## MgAu3 (Pm-3m)
r2SCAN results
Fermi velocity (RMS average): 12.83 10⁵ m/s
a-axis plasma frequency: 8.52 eV
b-axis plasma frequency: 8.52 eV
ω_p,c: 8.52 eV

## Gd3FeO6 (Cmc21)
r2SCAN+rVV10 results
remark: the magnetic order is undecided
net magnetization: 0.90 μ_B/atom